Computed values

formula, system, functional, remark, result
[Mn(HO2)(H2O)5]²⁺ dissolved in water, "octahedral, quintet, ligand bound by 1 O, protonated at O; ligand, in any protonation state: peroxide", B3LYP-D4/C-PCM with no outer waters, spin-contaminated, O-H bond length of the most positive H 0.974 Å; zero-point energy 367.2 kJ/mol; coordination number of Mn 6
[Ti(C4H5NO4)(OH)2(H2O)](aq), "distorted octahedral, singlet, ligand bound by 1 amine N and 2 carboxyl O; ligand, in any protonation state: iminodiacetate", B3LYP-D4/C-PCM with no outer waters, -, O-H bond length of the most positive H 0.971 Å; zero-point energy 400.4 kJ/mol; coordination number of Ti 6
[Al(C2O4)(OH)(H2O)3](aq), "octahedral, singlet, ligand bound by 2 carboxyl O; ligand, in any protonation state: oxalate", B3LYP-D4/C-PCM with no outer waters, -, O-H bond length of the most positive H 0.972 Å; zero-point energy 304.9 kJ/mol; coordination number of Al 6
aqueous [Ti(C3H2O4)(OH)3(H2O)]⁻, "distorted octahedral, singlet, ligand bound by 2 carboxyl O; ligand, in any protonation state: malonate", B3LYP-D4/C-PCM with no outer waters, -, O-H bond length of the most positive H 0.971 Å; zero-point energy 306.1 kJ/mol; coordination number of Ti 6